DFT results

Compound & Space group & System & Method & Remark & Result \\
\hline
gas-phase ion-pair formation e⁻ + Bi(NMe2) → Bi⁻ + NMe2⁺ (rearranged) + e⁻ & - & - & ωB97M-V//ωB97X-D3(BJ) & not checked against measurements; a ground state's spin is unsure & thermochemical threshold energy at 0 K 6.17 eV \\
YAG (Y3Al5O12) & Ia-3d & Sr on Y's site, with the pure elements as reservoirs & rev-vdW-DF2 with HSE06 band edges & not checked against measurements & formation energy with Fermi level in mid gap 2.96 eV; most stable charge with Fermi level in mid gap -1 e \\